DFT results

Compound; Symmetry; Method; Volume [Å3/atom]
TlZn₆Be₆AuS₁₄; R3; r2SCANh; 18
Rh2In3Te; Fmm2; r2SCAN; 20
ordered K₀.₅Na₀.₅AlTeSe; C2/c; r2SCAN+rVV10; 30
LuYO₃; R3̄; r2SCAN; 14
Cd6Te5S; P-421m; r2SCAN+rVV10; 33
Lu₁₄YAgBi₁₆O₄₈; P1; r2SCANh; 16
CsY₂₁Ni₁₄Si₁₄Cl₁₄; P3̄; r2SCAN+rVV10; 24
MgScTi₂CN₃; R3m; r2SCAN; 10